Simulation summary

According to DFT (r2SCAN), VRuAu (P4/nmm) has a states at the Fermi level per eV per atom of its element (V 3d) of 0.48, a states at the Fermi level per eV per atom of its element (Ru 4d) of 0.55 and a states at the Fermi level per eV per atom of its element (Au 5d) of 0.11.
At the DFT (r2SCAN) level, LaAgZn11 (C2/m) shows an electrons per atom (filled shells, La 5d) of 3.4, a band centre from the Fermi level (filled shells, La 5d) of -2.03 eV, an electrons per atom (filled shells, La 4f) of 0.2, a band centre from the Fermi level (filled shells, La 4f) of -1.85 eV, an electrons per atom (filled shells, Ag 4d) of 9.8 and a band centre from the Fermi level (filled shells, Ag 4d) of -5.58 eV.
At the r2SCAN+rVV10 level, SnGe2F8 (C2/m) shows a mean electron mass of 1.10 m_e.
According to DFT (r2SCAN), Na2MgTeS4 (Imma) has a field gradient Vzz (Mg) of 0.57 ×10²¹ V/m², a field gradient's asymmetry (Mg) of 0.67, a quadrupole coupling size (Mg) of 2.73 MHz, a highest NQR line (Mg) of 0.762 MHz, a field gradient Vzz (Te) of -11.5 ×10²¹ V/m² and a field gradient's asymmetry (Te) of 0.11.
At the DFT (r2SCAN) level, Mg4Pt7Ga6 (Im-3m) shows a unscreened plasma energy of free electrons of 5.03 eV, a lowest plasmon of 16.12 eV, a plasmonic quality −ε1/ε2 at 633 nm of 0.26, a sunlight absorbed by an opaque piece of 38 %, a daylight through a 10 nm film of 31 % and a mean interband ε2 from 800 to 2500 nm of 37.
At the DFT (r2SCAN) level, AlB2-type ThAl2 shows a shear modulus of 64.1 GPa, a Young's modulus of 156 GPa, a Poisson ratio of 0.21, a density of 6.75 g/cm³, a hydrostatic bulk modulus of 88.9 GPa and a universal anisotropy index of 0.60. Experiment gives ThAl2 (P6/mmm) a density of 6.84 g/cm³ (AlB2 type, powder, experimental density).
At the DFT (r2SCAN) level, Sc2Mg2Ag2AuIn (P-4m2) shows a bulk modulus of 81 GPa.
At the DFT (r2SCAN) level, La2Rh3PdIn2 (P3m1) shows a nearest neighbours (Rh–In) of 2.71 Å, a nearest neighbours (Pd–In) of 2.76 Å and a nearest neighbours (La–Rh) of 2.97 Å.